Calculations on substitutional As at the Co site 3.0 Å below the Co/Si-terminated CoSi(100) surface with rev-vdW-DF2 (remark: this method missed its lab check on pure metals; metastable, as a structure with a displaced host atom lies over 1 eV lower) yield a segregation energy (from the like site 4.3 Å deep, negative if this site is favored) of -0.89 eV.
With PBEsol on rescaled r2SCAN geometries (VASP), we obtain for Pb on Ru's site at the intrinsic stacking fault on (111) in Ru in Fm-3m (remark: not checked against measurements; the reference site may not be converged) a segregation energy (on the site nearest the fault plane, negative if bound) of 0.977 eV and a segregation energy (on the lowest site near the fault, negative if bound) of -0.075 eV.